Calculations on Ag2Ge4O9 [Pca2_1] with PBEsol yield an incompressibility of 87 GPa.

With HSE06, we obtain for In3Ni2 [P-3m1] (+1.5% uniaxial deformation along [11-20]) a calculated band gap of 0.00 eV.

Calculations on TiNbCu4Al2 [P4/mmm] (+1% biaxial strain in the (001) plane) with r2SCAN yield an average DOS within approximately ±0.4 eV of the Fermi level of 0.507 states/eV per atom, a spin polarisation in the vicinity of the Fermi level of 4.66 %, a maximum local spin moment of 0.728 μB and an average of the two in-plane principal stresses (tension taken as positive) of 1.456 GPa.

Calculations on Co3NiHf8 [P4/mmm] with r2SCAN yield a lattice parameter a of 3.167 Å, a lattice constant c of 21.29 Å, a ρ_calc of 12.93 g cm⁻³, a nearest-neighbor distance averaged over all atoms of 2.754 Å, a shortest Hf–X distance (X in the first shell) of 2.736 Å and a maximum first-shell bond length around hafnium of 3.217 Å.